Simulation summary

According to PBEsol, the (10-10) surface of AlYSi [P-62m] (12.1-Å-thick slab) has a density of states within about 0.2 eV of the Fermi energy of 0.641 states/eV per atom.